Simulation summary

1. Fe4Pd3Pt2 (space group Imm2): HSE06 (remark: doubtful: the cells may differ in a second way, such as a distortion that only some of them made, so their differences needn't come from the stated change) maximum local spin moment 3.550 Bohr magnetons
2. Al5P2Sb3(11-20) surface (space group No. 160), 6.2 Å film: HSE03 (remark: doubtful: it includes the strain energy of another functional's geometry) surface energy 0.7 J/m^2
3. LaCoPdSb2 (space group Cmme), Fe substituting for Co, 1 in 6: r²SCAN density of electronic states g(E) within roughly 0.4 eV on either side of the Fermi level 0.509 states/eV per atom
4. ScHfPt4Si2 (space group No. 38): r2SCAN+SOC density of electronic states g(E) within roughly 0.4 eV on either side of the Fermi level 0.303 states/eV per atom
5. rhombohedral Bi2Te3 (space group No. 166), point defect Mn_Bi, 1 in 14: r2SCAN+D3(BJ) lattice constant a 4.365 Å, unit-cell parameter c 31.27 Å, mean distance between the dopant and its 6 nearest neighbours 2.906 Å, relative change in volume per atom -2.371 %
6. Mn6Fe2Co3Ge (space group No. 38): r²SCAN density of electronic states g(E) within roughly 0.4 eV on either side of the Fermi level 0.561 states/eV per atom, degree of spin polarisation around EF 64.93 %, maximum local spin moment 3.075 Bohr magnetons
7. SrZn2AlSi(1 0 0) surface (space group No. 107), 4.2 Å film: HSE06 electron work function 3.4 eV
8. ZrPt4Pd (space group No. 63): PBEsol density of electronic states g(E) within roughly 0.4 eV on either side of the Fermi level 0.636 states/eV per atom, Hill shear modulus 95.68 GPa, Young's modulus (Voigt–Reuss–Hill average) 254.0 GPa, Voigt-Reuss-Hill Poisson ratio ν_VRH 0.327, vL (polycrystal) 4.632 km s⁻¹, isotropic aggregate VS 2.348 km s⁻¹